ωB97X-D3(BJ) gives the prereaction complex for gas-phase formation of RhHBrCl3 from RhCl3 and HBr by oxidative addition (OA) (singlet spin state) a sum of Hirshfeld charges on the atoms of the first reactant of -0.21 e.